Calculated properties

Formula  Space group  Theory  Result
Al2AgMg2  C2/m  r2SCAN  Mg-site Vzz 0.94 ×10²¹ V/m²; magnesium electric field gradient (EFG) asymmetry parameter 0.61; unsigned quadrupole coupling constant (QCC) of Mg 4.51 MHz; maximum magnesium nuclear quadrupole resonance (NQR) frequency 1.27 MHz; Ag-site Vzz -5.38 ×10²¹ V/m²; silver electric field gradient (EFG) asymmetry parameter 0.27
Y2MoMnSi2C  Cm  r2SCAN  maximum spin moment within an atomic sphere 2.22 μB
PuPdBa2O6  R-3  r2SCAN+U  magnetic moment per atom 0.40 μB per atom
CuErGe  P6_3mc  r2SCAN  occupation n_5d per Er atom 2.2; barycentre of the filled part of the Er 5d band referenced to the Fermi energy -3.17 eV; occupation n_3d per Cu atom 9.7; barycentre of the filled part of the Cu 3d band referenced to the Fermi energy -3.73 eV; occupation n_4s per Ge atom 1.4; barycentre of the filled part of the Ge 4s band referenced to the Fermi energy -9.29 eV
Cu2AgLiBr4  I-42m  r2SCAN+rVV10 shifted to the HSE06 gap  theoretical energy difference ΔE (absorption onset minus band gap) 0.02 eV; direct-transition absorption onset at α = 10 × 10⁴ cm⁻¹ 4.69 eV; optical absorption coefficient for vertical transitions at a wavelength of 589 nm 0.00 per μm; limiting efficiency of a 0.5-micrometre-thick solar cell based on the direct absorption spectrum 7.6 %
RuMn3Nb4  Pmmm  r2SCAN  ρλ along the worst axis 17.9 ×10⁻¹⁶ Ω m²
LiNa2BN2  C2/m  r2SCAN  splitting of the top two valence bands 0.03 eV
AlInCu2Pt2Ti2  P-4m2  r2SCAN  unscreened free-electron (Drude) plasma energy 2.25 eV; minimum unscreened plasma energy over polarizations 1.98 eV; lowest plasmon excitation energy 14.35 eV; total solar absorptance of an opaque surface 48 %; daylight transmission at 10 nm thickness 28 %; hyperbolic bandwidth 0.00 eV
CdLiKS2  C2/m  r2SCAN+rVV10 shifted to the HSE06 gap  long-wavelength refractive index 2.02; high-frequency dielectric constant 4.07; n(589 nm) 2.11; birefringence Δn at long wavelengths 0.082; birefringence at 589 nm 0.107; Vd 14
PdNi8Co2  C2/m  r2SCAN  mean atomic volume 11.0 Å³/atom
C8H20Cl4CuN2O4  P2_1/c  r2SCAN+rVV10  magnetic moment per atom 0.03 μB per atom
HfSbAs  P4/nmm  r2SCAN  mean imaginary part of the interband dielectric function from 800 to 2500 nm 19